At the PBE0-D3(BJ)/SMD//B3LYP-D4 level, the aqueous cleavage of the Si-O bond of Si(CH3)3-OSiH3 (a cluster model of a low-k organosilicate) by water (helped by H3PO4) (3 further explicit waters, etchant at 1 mol/L, direct path with no adduct) (remark: this method missed its lab check; the change with temperature is unreliable) shows a log₁₀(k_TST/s⁻¹) per bond (80 °C, [etchant] = 1 M) of -3.9 and a log₁₀(k_TST/s⁻¹) per bond (160 °C, [etchant] = 1 M) of -2.6.
At the ωB97M-V/C-PCM//B3LYP-D4 level, the aqueous cleavage of the Si-Si bond of Si(SiH3)F2-SiH3 (a cluster model of silicon) by water (3 further explicit waters, in pure water, associative path) (remark: this method missed its lab check; the change with temperature is unreliable) shows a per-bond log10 TST rate (rate in s⁻¹) in water alone at T = 80 °C of -2.4 and a per-bond log10 TST rate (rate in s⁻¹) in water alone at T = 160 °C of -1.2.
At the PBE0-D3(BJ)/SMD//B3LYP-D4 level, H₂O₂ oxidation of the Ge–Ge linkage of Ge(GeH₃)F₂-GeH₃ (a molecular model of germanium) in water (3 extra explicit H2O, [etchant] = 1 M, multistep oxidation pathway) (remark: this method missed its lab check; the change with temperature is unreliable; ωB97M-V's barriers for Ge and SiGe are far above those from measured etch rates) shows a log₁₀(k_TST/s⁻¹) per bond (80 °C, [etchant] = 1 M) of -4.5.
According to r2SCAN-D4/SMD//B3LYP-D4, the aqueous oxidation of the Si-As bond of Si(OH)3-AsH2 (a cluster model of arsenic-doped silicon) by peracetic acid (3 extra explicit H2O, [etchant] = 1 M, multistep oxidation pathway) (remark: this method missed its lab check; the change with temperature is unreliable; B3LYP-D4 and ωB97M-V disagree, so the saddle may be misplaced) has a log₁₀(k_TST/s⁻¹) per bond (80 °C, [etchant] = 1 M) of 5.4.